Simulation summary

With r2SCAN+U, we obtain for Li<sub>9</sub>Mo<sub>13</sub>O<sub>24</sub> in C2/m, no. 12 a density of 5.64 g/cm³ and an energy above competing phases of 42 meV/atom.
Calculations on pyrochlore Y2Ge2O7 in Fd-3m with DFT (PBEsol) yield a density of 5.94 g/cm³ and an energy above competing phases of -58 meV/atom.
Calculations on Zn<sub>2</sub>Ga<sub>2</sub>O<sub>5</sub> in R3m, no. 160 with DFT (r2SCAN) yield a density of 5.91 g/cm³, an energy above competing phases of 89 meV/atom and a cohesive energy of 4.34 eV/atom.
With r2SCANh, we obtain for Ag8Cu8Al15ReS32 in P-4 a density of 3.93 g/cm³.
With DFT (r2SCAN), we obtain for HfGaAl2 in I4/mmm a density of 7.38 g/cm³, an energy above competing phases of -9 meV/atom, a cohesive energy of 4.55 eV/atom and a states at Fermi level of 0.27 per eV per atom.
Calculations on Pt3In in I4/mmm (no spin) with DFT (r2SCAN) yield a density of 17.82 g/cm³, a cohesive energy of 5.20 eV/atom and a states at Fermi level of 0.771 per eV per atom. In experiments on Pt3In (yixunite, Pm-3m), the density is 18.33 g/cm³.
With DFT (r2SCAN), we obtain for B<sub>5</sub>C<sub>2</sub>N<sub>5</sub> in Cm, no. 8 a density of 2.20 g/cm³, an energy above competing phases of 59 meV/atom and a cohesive energy of 6.93 eV/atom.
With DFT (PBEsol), we obtain for Hf3Sn2C2 in P-3m1 a density of 11.18 g/cm³, an energy above competing phases of 35 meV/atom and a states at Fermi level of 0.20 per eV per atom.
With DFT (r2SCAN), we obtain for Ba<sub>7</sub>Sr<sub>6</sub>Hg(O<sub>2</sub>)<sub>14</sub> in P1, no. 1 a density of 5.42 g/cm³, an energy above competing phases of 40 meV/atom and a cohesive energy of 4.43 eV/atom.
Calculations on Sn<sub>3</sub>MoTe<sub>3</sub>O<sub>2</sub>F<sub>16</sub> in C2, no. 5 with r2SCAN+rVV10 yield a density of 4.92 g/cm³, an energy above competing phases of 29 meV/atom and a cohesive energy of 4.05 eV/atom.
With DFT (r2SCAN), we obtain for Mn<sub>3</sub>Ni<sub>5</sub> in Cmmm, no. 65 a density of 8.28 g/cm³, an energy above competing phases of 29 meV/atom, a cohesive energy of 4.34 eV/atom and a states at Fermi level of 0.62 per eV per atom.
With r2SCAN+rVV10, we obtain for RhGeRuTe<sub>3</sub> in P2<sub>1</sub>, no. 4 a density of 8.67 g/cm³, an energy above competing phases of 173 meV/atom, a cohesive energy of 4.32 eV/atom and a states at Fermi level of 0.48 per eV per atom.
Calculations on Mg2Ni2Ta2O9 in Pbcn with r2SCAN+U yield a density of 6.96 g/cm³ and an energy above competing phases of 23 meV/atom.
With vdW-DF-cx, we obtain for CsNdTe<sub>2</sub> in R-3m, no. 166 a density of 5.49 g/cm³ and an energy above competing phases of -87 meV/atom.
Calculations on Nb<sub>2</sub>ReRuAu<sub>2</sub> in P4mm, no. 99 with DFT (r2SCAN) yield a density of 14.41 g/cm³, an energy above competing phases of 194 meV/atom, a cohesive energy of 5.63 eV/atom and a states at Fermi level of 0.71 per eV per atom.
Calculations on Sc2B2Bi in P-6m2 with DFT (r2SCAN) yield a density of 6.83 g/cm³, an energy above competing phases of 189 meV/atom, a cohesive energy of 5.24 eV/atom and a states at Fermi level of 0.35 per eV per atom.